DFT results

Task: estimate the r2SCAN meta-GGA result for Cl substituting for Ni at the Σ3 (112)[1-10] symmetric tilt grain boundary in CsCl-type NiAl (one solute atom per 0.80 nm²) (remark: not checked against measurements).
Answer: energy of the solute at its most stable segregation site minus that on a substitutional site in bulk NiAl -0.62 eV

Q: What does r2SCAN with HSE06 band edges give for the Pt interstitial (Ptᵢ) in monoclinic zirconium(IV) oxide (space group P2₁/c) (remark: a lower state may be missing; a further charge may be stable)?
A: The maximum stable charge state, q_max is 3 e and the lowest stable charge state is 0.00 e.

Task: estimate the B2GP-PLYP-D3(BJ)//ωB97X-D3(BJ) result for the gas-phase dissociative electron attachment e⁻ + GeMe3(Me-amd) → GeMe3 + Me-amd⁻ (Me-amd: N,N'-dimethylacetamidinato) (remark: not checked against measurements).
Answer: thermochemical reaction threshold ΔE(0 K) 1.77 eV

Task: estimate the optB88-vdW//rev-vdW-DF2 result for the SiH₃Cl adsorbate on Ir(111) (remark: the same calculation in rev-vdW-DF2 missed its lab check; some starts fell apart, so it may be short-lived).
Answer: binding energy to the surface (negative if bound) -0.47 eV and reaction energy to form it from the gases SiH₄, HCl and H₂ -1.26 eV

Q: What does HSE06-D3(BJ)//r2SCAN+rVV10 with a ωB97M-V cluster correction give for the etch step (*O)2SiF2 + CF3(g) → (*O)SiF2(CF3) + *O• (CF3• breaking the Si-O back bond, from the Si side) on amorphous SiO₂ with a surface F coverage of 4.1 nm⁻² (site with one Si initially coordinated to two F (1.56, 1.58 Å) and two O (1.60, 1.61 Å), cleavage of its 1.61 Å bond, 1.45 nm² surface cell) (remark: not checked against measurements; one patch of a glass that a learned potential made; one site of one small amorphous model; the surface is metastable, as it has a lower form)?
A: The initial-state adsorption energy Ead (negative for binding) is -0.11 eV and the product energy minus the sum of the isolated reactant energies is 2.51 eV.

Q: What does PBE0-D3(BJ) give for gaseous GeH3(NHtBu)?
A: The shortest Ge-H bond length (center to ligand) is 1.527 Å, the longest Ge-H bond length, centre to ligand is 1.539 Å, the Ge-N bond length (central atom to ligand) is 1.835 Å, the IAO partial charge of the central Ge atom is 0.61 e and the atoms-in-molecules (AIM) charge of the central Ge atom is 1.60 e.

Task: estimate the scalar-relativistic MP2 result for an isolated pair of neutral Ga and Ag atoms (lowest electronic state found, relative to the separate atoms) (remark: not checked against measurements).
Answer: interaction energy at a separation of 2.2 Å -1.881 eV

Task: estimate the r2SCAN meta-GGA result for chlorine diffusing through bulk molybdenum (remark: this method missed its lab check).
Answer: migration barrier of the Cl interstitial or interstitialcy 0.09 eV

Task: estimate the rev-vdW-DF2 result for an ordered monolayer of the phosphonic acid C4H11O3P (R-PO(OH)2 → RPO3H* + H*, R = butyl, H* on a surface anion) on bare (001) surface of the monoclinic polymorph of HfO₂ (molecular coverage 2.53 nm⁻², 2 per periodic cell) (remark: this kind of calculation missed its lab check; such tilts were far too large; protons moved, so the layer isn't quite the equation's product; includes a rearrangement of the surface).
Answer: mean tilt angle θ of the tails relative to the surface normal 55 deg

Q: What does rev-vdW-DF2 give for HI(a) → H(a) + I(a) on the (0001) face of ruthenium precovered with iodine at 5.9 atoms/nm² (A = 1.02 nm²) (remark: this method missed its lab check on clean surfaces' barriers; the saddle is mainly another motion than the bond's breaking)?
A: The activation energy (Ea) relative to the adsorbed reactant state is 0.19 eV and the reverse reaction barrier with respect to separately adsorbed products is 1.31 eV.

Q: What does ωB97M(2)//PBE0-D3(BJ) give for the gas-phase reaction Y(NEtMe)3 + NH3 → Y(NH2)(NEtMe)2 + HNEtMe (remark: not checked against measurements)?
A: The ΔH_rxn at 298 K is -0.9 kJ/mol.

Q: What does scalar-relativistic LDA give for an isolated pair of neutral Cu and Rb atoms (lowest electronic state found, head-on collision, by centre-of-mass energy) (remark: not checked against measurements)?
A: The r_min(E = 1 eV) is 1.844 Å, the r_min(E = 3 eV) is 1.717 Å, the r_min(E = 10 eV) is 1.507 Å, the r_min(E = 30 eV) is 1.280 Å, the r_min(E = 100 eV) is 1.020 Å and the r_min(E = 300 eV) is 0.803 Å.

Task: estimate the r2SCAN meta-GGA result for an O atom (bonded to 1 In, 2 Ga and 1 Zn; 2.80 Å from the defect) at interstitial H (charge -1; as H on metal; nearest metals Ga at 1.6 Å, Zn at 2.1 Å, Ga at 2.7 Å, Ga at 3.1 Å and Ga at 3.2 Å) in amorphous In-Ga-Zn oxide (In:Ga:Zn = 1:2:1) (remark: such values missed their lab check; a learned potential made the glass; usually not the lowest form at this charge; includes a lasting rearrangement of the glass).
Answer: ¹⁷O quadrupole coupling constant (C_Q) -2.58 MHz and quadrupolar asymmetry parameter ηQ 0.64

Q: What does GGA-PBEsol give for the (202̄5) symmetric tilt boundary about the [12̄10] axis in hexagonal close-packed Re (remark: not checked against measurements; a lower structure may exist; the work of separation may be too high; may not be converged)?
A: The ideal work of separation is 6.25 J m-2.

Q: What does B2GP-PLYP-D3(BJ)//ωB97X-D3(BJ) give for the gas-phase dissociative ionization e⁻ + GaHCl → GaCl + H⁺ + 2 e⁻ (remark: not checked against measurements)?
A: The thermochemical reaction threshold ΔE(0 K) is 14.48 eV.

Task: estimate the r2SCAN meta-GGA result for interstitial Ti in YAG (Y3Al5O12) (space group Ia-3d) (remark: the spin is unsure; a lower state may be missing).
Answer: m_loc(Ti), q = +2, PAW-sphere projection 1.48 μB, m_loc(Ti), q = +1, PAW-sphere projection 1.71 μB and m_loc(Ti), q = 0, PAW-sphere projection 1.62 μB

Task: estimate the a collision-limit estimate on CCSD(T)//PBE0-D3(BJ) result for the gas-phase reaction Ti(NMe2)(OH)3 → Ti(NMe2)(OH)2 + OH (remark: not checked against measurements).
Answer: upper limit of log10 k∞ (k∞ in s⁻¹) at 200 °C -32.0, upper limit of log10 k∞ (k∞ in s⁻¹) at 300 °C -23.4 and upper limit of log10 k∞ (k∞ in s⁻¹) at 400 °C -17.3

Task: estimate the HSE06 on r2SCAN+rVV10 geometries result for polar orthorhombic HfO₂ with Si substituting for 3.12% of the cations (unstressed, one Hf₃₁SiO₆₄ SQS, uniform polarization inversion, SA-type oxygen displacement across the cation planes, Pbcm structure on the path).
Answer: theoretical band gap Eg (at the transition state) 5.68 eV

Task: estimate the r2SCAN+rVV10 result for MeSH adsorbed on bare β-Mo2N(001) (0.69 intact molecules per nm²) (remark: the surface is metastable, as it has a lower form; at best metastable, as a reacted form is lower in r2SCAN+rVV10).
Answer: surface deformation energy 0.13 eV, adsorbate deformation energy 0.01 eV, interaction energy between the deformed adsorbate and the deformed surface -1.44 eV, non-local dispersion part of the adsorption energy -0.29 eV, ΔZPE_ads 0.04 eV and maximum harmonic frequency of the adsorbate 3132 cm-1

Q: What does ωB97M(2)//PBE0-D3(BJ) give for the gas-phase reaction SiCl2(CH3)2 → SiCl2CH3 + CH3 (remark: not checked against measurements)?
A: The ΔrH(298 K) is 398.4 kJ/mol.

Task: estimate the r2SCAN meta-GGA result for wurtzite Al0.75Sc0.25N with O on 6.25% of the anion sites and compensating vacancies on 2.08% of the cation sites ((0001) film at +2% biaxial strain, one quasi-random Al35Sc12N45O3 cell, single domain) (remark: not checked against measurements).
Answer: second-order elastic constant C11 294 GPa, second-order elastic constant C12 123 GPa, second-order elastic constant C13 114 GPa, second-order elastic constant C33 206 GPa and second-order elastic constant C44 112 GPa

Task: estimate the ωB97M-V//PBE0-D3(BJ) result for the gas-phase reaction [InF3]2 → 2 InF3.
Answer: dissociation enthalpy at 298 K 198.9 kJ/mol, Gibbs free energy change of the reaction at 298 K and 1 bar 149 kJ/mol, Gibbs free energy change of the reaction at 500 K and 1 bar 114 kJ/mol and Gibbs free energy change of the reaction at 700 K and 1 bar 78 kJ/mol

Task: estimate the HISS result for Cu on Si's site in 4H-SiC (space group P63mc) (on the hexagonal site of Si, net spin 2 μB at charge +1 and 3 μB at charge 0) (remark: the spin is unsure; such values missed their lab check).
Answer: vertical emission energy for radiative electron capture at charge state +1 3.28 eV and vertical hole photoionization energy of the defect in charge state +1 0.40 eV

Task: estimate the r2SCAN-D4//ωB97X-D3(BJ) result for the gas-phase electron-impact dissociative ionization e + CHClBrI → CHClI⁺ + Br + 2e.
Answer: thermochemical reaction threshold ΔE(0 K) 10.39 eV